Relaxed structures from a DFT study of Sb on Y's site in Y2O3 (Ia-3)

They can include metastable forms and reference structures, such as a clean host or a free molecule. Learned potentials proposed many of the starting structures, and made any amorphous part.

A periodic cell (O96SbY63, charge +1, net moment 1 μB), relaxed in HSE06:
160
Lattice="0 -10.6089 -10.6089 -10.6089 10.6089 0 10.6089 0 -10.6089" pbc="T T T"
O 6.786 -6.685 -20.175
O 9.565 -9.127 -19.838
O 1.381 -1.089 -19.731
Y 7.611 -5.304 -18.566
Y -2.309 0.002 -18.565
Y 5.309 -2.653 -18.22
Y 0 2.652 -18.22
O 9.229 -6.349 -17.396
O 3.919 -4.265 -17.414
O 1.378 1.04 -17.409
O 6.35 -6.797 -17.293
O 1.054 -3.814 -17.335
O -1.042 -1.496 -17.302
O 6.799 -3.926 -16.954
O 3.819 -1.383 -16.963
O -1.492 1.378 -16.96
Y 7.956 -7.614 -15.917
Y 5.305 -5.305 -15.916
Y 2.656 -2.997 -15.919
Y -2.654 -2.305 -15.913
Y 0 0.002 -15.915
Y 2.652 2.305 -15.919
O 3.815 -6.684 -14.873
O -1.484 -3.922 -14.875
O 1.494 -1.376 -14.873
O -3.816 1.381 -14.868
O 9.121 -3.923 -14.825
O 4.263 -3.81 -14.539
O -4.258 -1.488 -14.533
O 6.353 -1.486 -14.531
O 1.039 1.5 -14.529
O -1.044 3.811 -14.517
O 3.923 -9.563 -14.426
O 6.692 -6.347 -14.418
O 1.383 -4.257 -14.44
O -1.379 -1.042 -14.425
O 3.921 1.049 -14.429
Y 5.303 -7.958 -13.61
Y 0.003 -2.648 -13.612
Y -2.301 -5.303 -13.262
Y 3.002 -5.302 -13.266
Y -3 0.003 -13.263
Y 2.308 0.004 -13.266
Y 7.61 0.005 -13.262
Y -2.3 5.287 -13.274
Y 0.001 -7.953 -12.913
Y -5.294 -2.648 -12.913
Y 5.309 -2.648 -12.917
Y -0.004 2.642 -12.908
O 1.384 -6.347 -12.103
O -3.925 -4.263 -12.098
O 6.725 -4.251 -12.1
O -6.693 -1.048 -12.098
O 3.929 -1.041 -12.104
O -1.377 1.07 -12.103
O 4.265 -6.789 -11.992
O -1.042 -3.812 -11.993
O 1.048 -1.475 -11.992
O -4.258 1.492 -11.985
O 6.345 1.495 -11.988
O 4.215 3.817 -11.991
O 1.302 4.392 -12.001
O -0.912 6.695 -11.912
O 1.488 -9.229 -11.651
O -1.49 -6.684 -11.655
O 3.83 -3.922 -11.657
O -3.814 -1.378 -11.654
O 1.49 1.421 -11.664
O 6.805 -1.385 -11.649
O -1.456 3.948 -11.608
Y 2.652 -7.606 -10.611
Y -5.3 -5.301 -10.607
Y 0.002 -5.303 -10.611
Y 5.305 -5.309 -10.614
Y -2.648 -3.001 -10.61
Y -7.955 -2.298 -10.642
Y 2.656 -2.302 -10.612
Y -5.306 -0.003 -10.608
Y 0.004 0.001 -10.605
Y 5.306 0.001 -10.61
Y -2.661 2.294 -10.587
Y 7.956 2.306 -10.61
Y 2.664 3.004 -10.593
Sb -0.007 5.298 -10.603
Y -2.662 7.602 -10.606
O 1.391 6.607 -9.698
O 1.493 -3.921 -9.568
O -1.485 -1.377 -9.569
O -6.798 1.376 -9.565
O 3.808 1.388 -9.568
O -3.818 3.919 -9.565
O -1.493 9.211 -9.566
O 0.999 3.848 -9.253
O 1.045 -6.794 -9.23
O -4.26 -3.818 -9.23
O -6.358 -1.502 -9.237
O 4.263 -1.489 -9.231
O -1.045 1.486 -9.224
O -1.357 6.303 -9.154
O -4.234 6.798 -9.232
O -1.38 -4.259 -9.12
O 1.383 -1.04 -9.125
O -3.924 1.041 -9.118
O 6.683 1.046 -9.117
O -6.681 4.264 -9.125
O 3.907 4.261 -9.116
Y 0.002 -2.652 -8.308
Y -5.314 2.647 -8.305
Y 5.307 2.651 -8.301
Y -0.017 7.969 -8.309
Y 2.304 -5.304 -7.961
Y -7.61 -0.009 -7.958
Y -2.304 -0.01 -7.952
Y 3 -0.002 -7.956
Y -3.011 5.281 -7.949
Y 2.298 5.3 -7.948
Y -0.023 2.643 -7.599
Y -5.301 7.958 -7.61
O -3.921 -1.049 -6.791
O 1.375 1.047 -6.797
O -1.386 4.26 -6.792
O -6.683 6.349 -6.796
O -3.923 9.562 -6.794
O 1.042 -3.817 -6.685
O -1.045 -1.494 -6.681
O -6.353 1.486 -6.688
O 4.258 1.488 -6.687
O -4.264 3.813 -6.686
O 3.816 -1.382 -6.351
O 1.494 3.927 -6.376
O -3.813 6.679 -6.352
O -1.492 1.38 -6.346
O -9.123 3.925 -6.349
Y 0.003 -5.307 -5.31
Y -2.652 -2.306 -5.297
Y -5.304 0 -5.306
Y -0.001 -0.002 -5.303
Y 5.305 0 -5.306
Y 2.654 2.304 -5.309
Y -2.658 3 -5.295
Y -5.307 5.303 -5.303
Y -0.004 5.308 -5.306
Y -7.952 7.608 -5.316
O 1.488 -1.389 -4.257
O -3.819 1.383 -4.257
O -6.807 3.932 -4.252
O 1.045 1.491 -3.927
O -1.04 3.819 -3.929
O -6.353 6.793 -3.917
O -1.373 -1.054 -3.803
O -3.929 4.26 -3.811
O -9.222 6.345 -3.822
Y 0.032 -2.65 -3.007
Y -5.313 2.653 -2.999
Y 2.303 0.01 -2.657
Y -7.603 5.337 -2.655
O -1.38 1.044 -1.487
O -9.568 9.126 -1.387
O -6.788 6.691 -1.042
Y -0.002 0.005 -0.004

A periodic cell (O96SbY63, charge +1, net moment 1 μB), relaxed in HSE06:
160
Lattice="0 -10.6089 -10.6089 -10.6089 10.6089 0 10.6089 0 -10.6089" pbc="T T T"
O 6.803 -6.69 -20.173
O 9.611 -9.148 -19.858
O 1.361 -0.998 -19.758
Y 7.613 -5.301 -18.562
Y -2.295 0.007 -18.553
Y 5.305 -2.651 -18.216
Y 0.026 2.664 -18.205
O 9.237 -6.349 -17.403
O 3.926 -4.256 -17.399
O 1.389 1.047 -17.398
O 6.354 -6.79 -17.292
O 1.046 -3.806 -17.299
O -1.051 -1.488 -17.332
O 6.796 -3.92 -16.957
O 3.816 -1.372 -16.958
O -1.49 1.38 -16.981
Y 5.307 -10.606 -15.913
Y 7.959 -7.606 -15.914
Y 0.004 -5.304 -15.912
Y 5.308 -5.302 -15.911
Y 2.657 -2.997 -15.91
Y -2.653 -2.305 -15.915
Y 0.008 -0.001 -15.912
Y 2.661 2.307 -15.902
O 3.82 -6.684 -14.865
O -1.491 -3.927 -14.87
O 9.124 -3.913 -14.863
O 1.488 -1.38 -14.872
O -3.812 1.382 -14.87
O 4.262 -3.813 -14.529
O -4.26 -1.492 -14.536
O 6.356 -1.486 -14.522
O 1.044 1.487 -14.535
O -1.041 3.816 -14.533
O 3.92 -9.564 -14.416
O 6.69 -6.348 -14.422
O 1.383 -4.26 -14.422
O -1.379 -1.045 -14.437
O 3.932 1.047 -14.417
Y 5.309 -7.952 -13.606
Y 0.001 -2.654 -13.609
Y -2.304 -5.306 -13.263
Y 3.003 -5.305 -13.26
Y -2.999 0 -13.263
Y 2.305 0.001 -13.259
Y 7.606 -0.03 -13.26
Y -2.3 5.296 -13.263
Y 0.008 -7.944 -12.904
Y -5.306 -2.654 -12.914
Y 5.297 -2.654 -12.91
Y 0.003 2.651 -12.91
O 1.381 -6.372 -12.1
O -3.926 -4.261 -12.101
O 6.697 -4.254 -12.095
O -6.722 -1.052 -12.097
O 3.928 -1.039 -12.094
O -1.38 1.045 -12.1
O 1.383 4.263 -12.093
O 4.261 -6.793 -11.982
O -1.044 -3.828 -11.989
O 1.046 -1.491 -11.99
O -4.262 1.487 -11.989
O 6.398 1.49 -11.988
O 4.268 3.812 -11.985
O -1.037 6.79 -11.993
O -1.487 -6.723 -11.661
O 3.817 -3.924 -11.652
O -3.827 -1.38 -11.654
O 1.493 1.382 -11.652
O 1.461 -9.249 -11.608
O 6.791 -1.384 -11.647
O -1.485 3.927 -11.648
Y 2.665 -7.596 -10.584
Y -5.303 -5.303 -10.606
Y -0.001 -5.303 -10.602
Y -2.653 -3 -10.609
Y -7.943 -2.295 -10.602
Y 2.651 -2.301 -10.607
Sb -10.598 0.01 -10.599
Y -5.302 0.007 -10.611
Y 0.002 0.001 -10.608
Y 5.303 -0.001 -10.604
Y -2.649 2.304 -10.609
Y 7.948 2.303 -10.589
Y 2.656 3.001 -10.607
Y -5.299 5.31 -10.605
Y 0.006 5.302 -10.61
Y -2.65 7.606 -10.639
O -1.385 9.311 -9.696
O 1.488 -3.926 -9.566
O -1.49 -1.381 -9.564
O -6.788 1.388 -9.562
O 3.826 1.383 -9.563
O -3.807 3.931 -9.562
O 1.497 6.704 -9.563
O 1.048 -6.789 -9.221
O -4.26 -3.813 -9.227
O -6.371 -1.491 -9.229
O 4.264 -1.484 -9.227
O -1.042 1.492 -9.227
O 1.047 3.825 -9.226
O -4.247 6.81 -9.234
O -1.379 -4.263 -9.122
O 1.383 -1.043 -9.117
O -3.925 1.043 -9.122
O 6.705 1.046 -9.113
O -6.681 4.266 -9.115
O 3.929 4.261 -9.114
O -1.378 6.397 -9.119
Y 0.001 -2.65 -8.305
Y -5.291 2.66 -8.302
Y 5.305 2.656 -8.297
Y 0.021 7.947 -8.306
Y -2.301 0.002 -7.958
Y 3.002 0.002 -7.954
Y -2.995 5.316 -7.955
Y 2.312 5.304 -7.953
Y 2.308 -5.292 -7.949
Y -7.595 0.025 -7.945
Y 0.003 2.655 -7.608
Y -5.306 7.959 -7.608
O -3.923 -1.042 -6.793
O 1.384 1.046 -6.784
O -1.375 4.267 -6.797
O -6.684 6.355 -6.788
O -3.916 9.572 -6.802
O 1.048 -3.808 -6.678
O -1.038 -1.485 -6.682
O -6.342 1.494 -6.683
O 4.262 1.495 -6.681
O -4.252 3.821 -6.685
O -3.816 6.69 -6.351
O 3.813 -1.376 -6.342
O -1.483 1.382 -6.346
O -9.114 3.927 -6.343
O 1.496 3.929 -6.348
Y -2.653 -2.301 -5.313
Y -5.298 0.004 -5.3
Y 0 0.005 -5.307
Y 2.657 2.312 -5.305
Y -2.649 3.002 -5.307
Y -10.604 5.309 -5.299
Y -5.301 5.307 -5.303
Y -7.954 7.613 -5.294
O -6.787 3.924 -4.253
O 1.491 -1.379 -4.212
O -3.798 1.375 -4.249
O 1.047 1.496 -3.905
O -1.036 3.807 -3.917
O -6.35 6.792 -3.919
O -1.383 -1.038 -3.819
O -3.918 4.258 -3.817
O -9.233 6.361 -3.799
Y -0.029 -2.651 -3.004
Y -5.293 2.654 -2.996
Y 2.304 0.02 -2.662
Y -7.607 5.302 -2.65
O -1.298 0.912 -1.386
O -9.696 9.223 -1.298
O -6.801 6.692 -1.037

A periodic cell (O96SbY63), relaxed in HSE06:
160
Lattice="0 -10.6089 -10.6089 -10.6089 10.6089 0 10.6089 0 -10.6089" pbc="T T T"
Y 5.304 -5.304 -21.211
O 6.795 -6.687 -20.173
O 9.583 -9.135 -19.846
O 1.381 -1.033 -19.713
Y 7.607 -5.304 -18.564
Y -2.298 0.002 -18.563
Y 5.301 -2.649 -18.213
Y 0.005 2.641 -18.22
O 9.223 -6.365 -17.412
O 3.92 -4.255 -17.397
O 1.38 1.038 -17.391
O 6.345 -6.792 -17.291
O 1.042 -3.809 -17.283
O -1.05 -1.491 -17.288
O 6.788 -3.922 -16.961
O -1.491 1.377 -16.957
O 3.809 -1.376 -16.95
Y 7.954 -7.611 -15.914
Y -0.003 -5.297 -15.908
Y 5.304 -5.299 -15.912
Y 10.605 -5.317 -15.92
Y 2.651 -2.996 -15.906
Y -2.653 -2.297 -15.902
Y -0.001 0.002 -15.904
Y 2.652 2.306 -15.905
O 3.819 -6.68 -14.859
O -1.492 -3.917 -14.864
O 9.113 -3.93 -14.884
O 1.486 -1.379 -14.862
O -3.831 1.385 -14.858
O 4.258 -3.811 -14.527
O -4.268 -1.483 -14.517
O 6.337 -1.481 -14.527
O 1.044 1.49 -14.526
O -1.049 3.804 -14.533
O 6.689 -6.339 -14.427
O 1.378 -4.258 -14.411
O -1.387 -1.039 -14.413
O 3.924 1.049 -14.413
O 3.905 -9.534 -14.31
Y 5.327 -7.919 -13.584
Y -0.001 -2.648 -13.602
Y -2.307 -5.303 -13.26
Y 3.003 -5.297 -13.257
Y 2.305 0.003 -13.254
Y 7.608 0.003 -13.26
Y -2.295 5.312 -13.263
Y -3.006 0.009 -13.247
Y 0.005 -7.957 -12.952
Y -5.306 -2.656 -12.909
Y 5.303 -2.644 -12.908
Y 0.003 2.655 -12.907
O 1.389 -6.385 -12.102
O 6.683 -4.255 -12.1
O -3.933 -4.249 -12.105
O 3.925 -1.037 -12.089
O -6.715 -0.946 -12.073
O -1.38 1.047 -12.095
O 1.388 4.26 -12.088
O 4.278 -6.77 -11.98
O -1.046 -3.819 -11.988
O 1.046 -1.488 -11.985
O -4.252 1.506 -11.972
O 6.36 1.498 -11.979
O 4.262 3.821 -11.979
O -1.06 6.776 -12
O 1.659 -9.311 -11.752
O -1.488 -6.689 -11.66
O -1.482 3.926 -11.65
O 3.815 -3.917 -11.648
O -3.84 -1.375 -11.645
O 6.796 -1.375 -11.647
O 1.494 1.382 -11.647
Y 2.693 -7.597 -10.608
Y 0 -5.313 -10.615
Y 5.316 -5.283 -10.6
Y -2.653 -3 -10.608
Y -7.975 -2.311 -10.582
Y 2.651 -2.301 -10.601
Y -5.286 0.027 -10.568
Y 0.002 0.001 -10.603
Y 5.305 0.003 -10.599
Y -2.639 2.32 -10.6
Y 7.97 2.303 -10.607
Y 2.651 3.002 -10.598
Y 0.004 5.316 -10.617
Y -2.641 7.609 -10.62
Y 0 10.562 -10.622
O 1.487 -3.934 -9.582
O -1.493 -1.381 -9.582
O -3.806 3.939 -9.555
O -1.48 9.233 -9.568
O -6.789 1.393 -9.548
O 3.816 1.381 -9.545
O 1.497 6.687 -9.544
O 1.054 -6.82 -9.246
O -4.262 -3.813 -9.228
O -6.345 -1.478 -9.222
O 4.261 -1.487 -9.22
O -1.04 1.492 -9.233
O 1.044 3.822 -9.225
O -4.248 6.81 -9.225
O -1.385 -4.268 -9.128
O 1.379 -1.052 -9.109
O 6.692 1.047 -9.111
O -3.924 1.066 -9.108
O -6.679 4.257 -9.133
O 3.928 4.263 -9.11
O -1.374 6.358 -9.117
Y -0.009 -2.658 -8.302
Y 5.306 2.65 -8.295
Y -5.297 2.669 -8.29
Y 0 7.957 -8.293
Y 2.298 -5.318 -7.969
Y -2.309 0 -7.957
Y -2.994 5.319 -7.95
Y -7.605 0.007 -7.943
Y 2.994 -0.003 -7.938
Y 2.304 5.306 -7.949
Y -0.008 2.656 -7.609
Y -5.304 7.96 -7.602
O -3.942 -1.037 -6.795
O 1.379 1.065 -6.814
O -1.38 4.275 -6.786
O -6.676 6.331 -6.823
O -3.927 9.583 -6.774
O 1.03 -3.871 -6.727
O -1.092 -1.492 -6.716
O -6.348 1.5 -6.676
O -4.257 3.828 -6.679
O 4.262 1.487 -6.65
O -1.521 1.396 -6.379
O -9.119 3.907 -6.358
O 3.828 -1.386 -6.334
O 1.49 3.937 -6.344
O -3.814 6.697 -6.341
Y -2.658 -2.298 -5.307
Y -5.305 0.006 -5.297
Y -0.013 -0.005 -5.312
Y 2.628 2.328 -5.304
Y -2.655 3.004 -5.306
Y -5.305 5.311 -5.3
Y -7.983 7.572 -5.337
Y -5.303 10.598 -5.299
O 1.268 -1.57 -4.555
O -3.817 1.388 -4.253
O -6.792 3.927 -4.255
O 0.997 1.569 -3.998
O -1.054 3.826 -3.916
O -6.344 6.8 -3.918
O -1.415 -1.033 -3.813
O -3.928 4.266 -3.811
O -9.225 6.297 -3.821
Y 0.006 -2.644 -3.047
Y -5.303 2.657 -2.993
Y -7.607 5.308 -2.651
Sb 2.414 0.018 -2.609
O -1.343 1.046 -1.49
O -9.618 9.011 -1.308
O -6.789 6.715 -1.042

A periodic cell (O96SbY63, charge -1, net moment 1 μB), relaxed in HSE06:
160
Lattice="0 -10.6089 -10.6089 -10.6089 10.6089 0 10.6089 0 -10.6089" pbc="T T T"
O 6.774 -6.667 -20.166
O 9.371 -8.98 -19.745
O 1.475 -1.239 -19.589
Y 7.612 -5.306 -18.561
Y -2.314 0.052 -18.54
Y 5.315 -2.645 -18.208
Y -0.014 2.648 -18.234
O 9.231 -6.336 -17.39
O 3.929 -4.261 -17.405
O 1.382 1.052 -17.4
O 6.349 -6.796 -17.289
O 1.053 -3.836 -17.276
O -1.037 -1.483 -17.254
O 6.801 -3.925 -16.952
O 3.83 -1.379 -16.945
O -1.475 1.388 -16.899
Y 5.313 -10.604 -15.916
Y 7.965 -7.599 -15.904
Y 0.005 -5.306 -15.906
Y 5.307 -5.302 -15.912
Y 2.659 -2.998 -15.916
Y -2.644 -2.295 -15.906
Y 0.009 0.005 -15.908
Y 2.654 2.31 -15.917
O 3.814 -6.68 -14.87
O -1.481 -3.917 -14.866
O 9.121 -3.916 -14.864
O 1.502 -1.38 -14.862
O -3.811 1.389 -14.865
O 4.267 -3.809 -14.534
O -4.256 -1.482 -14.526
O 6.355 -1.489 -14.525
O 1.056 1.496 -14.526
O -1.038 3.822 -14.525
O 3.943 -9.557 -14.445
O 6.685 -6.343 -14.418
O 1.39 -4.256 -14.422
O -1.373 -1.04 -14.405
O 3.928 1.048 -14.42
Y 5.303 -7.951 -13.607
Y 0.007 -2.649 -13.606
Y -2.294 -5.297 -13.254
Y 3.011 -5.295 -13.254
Y -2.996 0.006 -13.258
Y 2.308 0.003 -13.259
Y -2.296 5.304 -13.256
Y 7.618 -0.015 -13.245
Y 0.053 -7.931 -12.924
Y -5.296 -2.645 -12.904
Y 5.305 -2.647 -12.906
Y 0.005 2.652 -12.911
O 1.389 -6.29 -12.085
O -3.916 -4.257 -12.091
O 6.694 -4.255 -12.098
O -6.644 -1.037 -12.092
O 3.916 -1.047 -12.1
O -1.376 1.046 -12.095
O 1.387 4.253 -12.103
O 4.274 -6.78 -11.988
O -1.039 -3.796 -11.983
O 1.047 -1.486 -11.986
O -4.252 1.501 -11.989
O 6.332 1.478 -11.991
O 4.266 3.818 -11.988
O -1.028 6.767 -11.992
O 1.631 -9.134 -11.849
O 1.491 1.38 -11.652
O -1.49 3.915 -11.656
O -1.482 -6.645 -11.646
O 3.823 -3.916 -11.648
O -3.795 -1.374 -11.649
O 6.768 -1.383 -11.638
Sb 10.353 -0.257 -10.866
Y 2.65 -7.625 -10.624
Y -5.305 -5.297 -10.605
Y 0.005 -5.299 -10.601
Y -2.648 -2.997 -10.604
Y -7.93 -2.316 -10.556
Y 2.653 -2.302 -10.605
Y -5.298 0.008 -10.605
Y 0.003 0.002 -10.607
Y 5.299 0.006 -10.605
Y -2.649 2.307 -10.606
Y 7.945 2.352 -10.6
Y 2.653 3.002 -10.61
Y -5.3 5.308 -10.601
Y 0.005 5.298 -10.603
Y -2.636 7.617 -10.624
O 1.497 -3.916 -9.555
O -1.485 -1.377 -9.563
O -6.79 1.381 -9.557
O 3.795 1.382 -9.564
O -3.81 3.927 -9.561
O 1.501 6.631 -9.572
O -1.552 9.202 -9.435
O 1.053 -6.791 -9.228
O -4.255 -3.812 -9.22
O -6.289 -1.476 -9.221
O 4.254 -1.494 -9.223
O -1.042 1.49 -9.229
O 1.046 3.794 -9.227
O -4.253 6.8 -9.229
O -1.379 -4.253 -9.108
O 1.381 -1.043 -9.119
O 6.632 1.037 -9.11
O -3.915 1.055 -9.113
O -6.672 4.267 -9.111
O 3.92 4.26 -9.12
O -1.381 6.332 -9.131
Y 0.003 -2.65 -8.302
Y -5.306 2.653 -8.299
Y 5.296 2.652 -8.303
Y 0.011 7.944 -8.257
Y 2.311 -5.307 -7.956
Y -7.624 -0.015 -7.961
Y -2.301 0.004 -7.957
Y 3.003 -0.001 -7.957
Y -2.996 5.31 -7.959
Y 2.307 5.295 -7.957
Y -0.001 2.652 -7.607
Y -5.294 7.963 -7.606
O -3.915 -1.039 -6.787
O 1.383 1.045 -6.815
O -1.378 4.266 -6.791
O -6.677 6.353 -6.791
O -3.925 9.572 -6.779
O 1.049 -3.81 -6.682
O -1.046 -1.491 -6.694
O -6.341 1.498 -6.673
O 4.261 1.489 -6.69
O -4.255 3.819 -6.678
O -1.493 1.386 -6.356
O 3.819 -1.379 -6.343
O -9.11 3.936 -6.342
O 1.49 3.92 -6.349
O -3.807 6.691 -6.345
Y -2.646 -2.297 -5.304
Y -5.3 0.008 -5.301
Y 0.007 0.004 -5.311
Y 2.653 2.306 -5.314
Y -2.645 3.003 -5.295
Y -10.6 5.308 -5.301
Y -5.299 5.309 -5.3
Y -7.958 7.612 -5.299
O 1.478 -1.382 -4.278
O -3.808 1.38 -4.255
O -6.79 3.931 -4.256
O 1.038 1.5 -3.978
O -1.036 3.831 -3.926
O -6.344 6.801 -3.918
O -1.382 -1.029 -3.842
O -3.917 4.264 -3.808
O -9.228 6.355 -3.809
Y -0.014 -2.636 -2.992
Y -5.299 2.65 -2.998
Y 2.353 0.01 -2.665
Y -7.605 5.314 -2.646
O -1.407 1.175 -1.554
O -9.434 9.055 -1.407
O -6.777 6.683 -1.038

A periodic cell (O96SbY63, charge -1, net moment 1 μB), relaxed in HSE06:
160
Lattice="0 -10.6089 -10.6089 -10.6089 10.6089 0 10.6089 0 -10.6089" pbc="T T T"
O 6.787 -6.681 -20.171
O 9.51 -9.124 -19.812
O 1.371 -1.057 -19.694
Y 7.607 -5.302 -18.565
Y -2.305 0 -18.565
Y 5.303 -2.643 -18.221
Y -0.005 2.649 -18.233
O 9.224 -6.353 -17.408
O 3.924 -4.259 -17.406
O 1.377 1.046 -17.403
O 6.345 -6.793 -17.295
O 1.04 -3.819 -17.288
O -1.035 -1.493 -17.283
O 6.793 -3.919 -16.96
O 3.808 -1.379 -16.963
O -1.489 1.378 -16.943
Y 7.961 -7.605 -15.913
Y 0.003 -5.317 -15.9
Y 5.309 -5.301 -15.915
Y 2.65 -3.001 -15.918
Y -2.637 -2.317 -15.917
Y 0.001 0.002 -15.915
Y 2.646 2.304 -15.918
O 3.826 -6.697 -14.868
O -1.483 -3.924 -14.866
O 9.121 -3.917 -14.88
O 1.494 -1.381 -14.868
O -3.803 1.38 -14.872
O 3.995 -9.6 -14.509
O 4.258 -3.816 -14.539
O -4.244 -1.497 -14.545
O 6.33 -1.492 -14.541
O 1.043 1.489 -14.532
O -1.044 3.815 -14.534
O 6.685 -6.348 -14.423
O 1.384 -4.256 -14.427
O -1.374 -1.048 -14.422
O 3.917 1.043 -14.424
Y 5.317 -7.942 -13.594
Y 0.004 -2.654 -13.609
Y -2.301 -5.311 -13.258
Y 3.006 -5.305 -13.26
Y -2.994 -0.001 -13.266
Y 2.302 0.001 -13.262
Y 7.583 0.001 -13.263
Y -2.292 5.322 -13.267
Sb 2.687 -10.297 -13.062
Y -0.011 -7.972 -12.879
Y -5.281 -2.68 -12.932
Y 5.3 -2.652 -12.915
Y 0.002 2.655 -12.915
O 1.388 -6.321 -12.103
O -3.922 -4.264 -12.094
O 6.678 -4.259 -12.109
O -6.629 -1.064 -12.114
O 3.918 -1.042 -12.102
O -1.373 1.042 -12.103
O 1.385 4.255 -12.1
O 4.292 -6.75 -11.997
O -1.046 -3.81 -11.99
O 1.042 -1.488 -11.991
O -4.235 1.496 -11.993
O 6.318 1.492 -11.983
O 4.259 3.816 -11.986
O -1.066 6.773 -12
O 3.813 -3.913 -11.654
O -3.806 -1.379 -11.659
O 6.783 -1.385 -11.652
O 1.49 1.381 -11.655
O -1.484 3.92 -11.657
O -1.503 -6.678 -11.64
O 1.233 -9.078 -11.369
Y 2.658 -7.61 -10.62
Y 0.005 -5.305 -10.605
Y 5.306 -5.297 -10.609
Y -2.648 -2.996 -10.606
Y -7.991 -2.32 -10.607
Y 2.646 -2.304 -10.609
Y -5.29 0.026 -10.597
Y 0 -0.001 -10.608
Y 5.296 -0.003 -10.606
Y 10.567 -0.041 -10.624
Y -2.64 2.31 -10.61
Y 7.947 2.298 -10.605
Y 2.647 3.001 -10.609
Y 0.001 5.316 -10.625
Y 5.301 5.307 -10.607
Y -2.648 7.601 -10.619
O 1.487 -3.915 -9.571
O -1.489 -1.376 -9.57
O 3.803 1.377 -9.566
O -3.808 3.925 -9.566
O 1.495 6.674 -9.554
O -6.781 1.385 -9.55
O -1.533 9.205 -9.524
O 1.042 -6.766 -9.213
O -4.263 -3.811 -9.229
O -6.346 -1.476 -9.236
O 4.256 -1.499 -9.232
O -1.038 1.492 -9.234
O 1.041 3.815 -9.233
O -4.249 6.79 -9.231
O -1.384 -4.252 -9.115
O 1.378 -1.043 -9.119
O 6.665 1.038 -9.112
O -3.917 1.053 -9.122
O -6.676 4.261 -9.119
O 3.92 4.262 -9.12
O -1.376 6.336 -9.125
Y -0.003 -2.646 -8.291
Y -5.303 2.658 -8.303
Y 5.3 2.652 -8.311
Y -0.007 7.952 -8.299
Y 2.298 -5.311 -7.963
Y -7.617 0.002 -7.967
Y 2.999 -0.008 -7.951
Y -2.993 5.301 -7.959
Y 2.3 5.306 -7.959
Y -2.296 0.005 -7.945
Y -0.005 2.652 -7.609
Y -5.302 7.939 -7.619
O -3.934 -1.035 -6.8
O 1.386 1.059 -6.808
O -1.375 4.268 -6.788
O -6.671 6.333 -6.816
O -3.907 9.538 -6.809
O 1.04 -3.849 -6.711
O -1.068 -1.474 -6.695
O -6.352 1.496 -6.683
O 4.275 1.479 -6.704
O -4.254 3.813 -6.686
O 3.844 -1.392 -6.364
O -1.504 1.4 -6.363
O 1.495 3.933 -6.361
O -9.121 3.916 -6.347
O -3.806 6.676 -6.349
Y -5.259 10.588 -5.361
Y 0.003 -5.298 -5.304
Y -2.64 -2.292 -5.302
Y -5.312 0.002 -5.31
Y 0.026 0.018 -5.253
Y 2.644 2.321 -5.334
Y -2.651 3.003 -5.3
Y -5.307 5.3 -5.311
Y -7.971 7.601 -5.32
O 1.319 -1.527 -4.506
O -3.829 1.387 -4.264
O -6.796 3.919 -4.264
O 1.049 1.63 -3.959
O -1.071 3.831 -3.914
O -6.333 6.783 -3.928
O -1.409 -1.021 -3.803
O -3.934 4.266 -3.809
O -9.216 6.316 -3.813
Y 0.046 -2.599 -3.017
Y -5.312 2.654 -3.002
Y -7.606 5.306 -2.658
O -1.439 1.036 -1.494
O -9.648 8.99 -1.253
O -6.789 6.689 -1.049
